C6H4N2O4 (space group P21/c) | r2SCAN+rVV10 | hole mass (along a): 2.6 m_e | hole mass (along b): 31 m_e | hole mass (normal to the ab plane): 43 m_e
Ba5In2Al2IrO13Cl (space group P63/mmc) | DFT (r2SCAN) | hole mass (in the ab plane): 18 m_e
Cu2ZnSiTe3S (space group Cm) | DFT (r2SCAN) | hole mass (at 14° from the normal to the bc plane): 0.18 m_e | hole mass (at 14° from c): 0.82 m_e | hole mass (along b): 3.5 m_e
Ca2GaSbO6 (space group P21/c) | DFT (r2SCAN) | hole mass (at 2° from a): 2.4 m_e | hole mass (at 2° from the normal to the ab plane): 3.1 m_e | hole mass (along b): 3.2 m_e